crystal	space group	system	functional	local magnetic moment on Ca [μ_B]	relaxation volume ΔV_rel [Å³]	minimum Ca-Al distance [Å]
cubic aluminium	Fm-3m, No. 225	substitutional Ca impurity	r²SCAN	0	17.6	2.94